compound  space group  case  method  remark  result
Cu interstitial in a-ZnSnO3  -  ground-state site in each structural model, averaged over models  PBEsol on r²SCAN geometries  not checked against measurements; a learned potential made the glass; charge or spin leaves the guest in some cells; a charge between them is left out, as it didn't stay on the guest; inside a band  E(1+/1-) - E_VBM 0.74 eV
InGaZnO4  P2/m  substitutional S on the O site (S_O), cation-ordered model, O sublattice site surrounded by 1 Ga + 3 In at 2.15 Å on average, spin moment 1 μB at charge +1 and 0 μB at charge 0, higher-energy local minimum at charge +1  HSE06 hybrid DFT  one charge is never the lowest (negative U)  E(1+/0) - E_VBM 0.49 eV; E_CBM - E(1+/0) 2.53 eV